Simulation summary

[hybrid DFT (HSE06)] zinc-blende ZnSe (F-43m), Ti on Zn's site, net spin 1 μB at charge +1 and 2 μB at charge 0 (remark: such values missed their lab check): E(q = +1, Req of q = 0) − E(q = +1, Req of q = +1) = 0.31 eV, Huang–Rhys factor for lattice relaxation after the charge-state change 0 → +1, evaluated in charge state +1 = 14, effective phonon energy at charge +1, +1/0 configuration coordinate = 21 meV, E(q = 0, Req of q = +1) − E(q = 0, Req of q = 0) = 0.31 eV, Huang–Rhys factor for lattice relaxation after the charge-state change +1 → 0, evaluated in charge state 0 = 14, effective phonon energy at charge 0, +1/0 configuration coordinate = 21 meV
[optB88-vdW//rev-vdW-DF2] ligand-dissociation step Rh(cyclo[CCH2CH2CHCHCH2CH2CH])* ⟶ Rh* + cyclo[CCH2CH2CHCHCH2CH2CH]* at the Rh(100) surface (remark: this method puts whole depositions too far uphill): reaction energy relative to isolated adsorbed species, without coadsorbate interactions = 0.19 eV